| compound | symmetry | functional | near-Fermi-level density of states (DOS, window half-width ≈ 0.4 eV) [states/eV per atom] | largest normal-mode wavenumber at the simulation cell's Brillouin-zone center [1/cm] |
|---|---|---|---|---|
| ordered In0.5Ga0.5As | R-3m | DFT (r2SCAN) | 0.052 | 264.5 |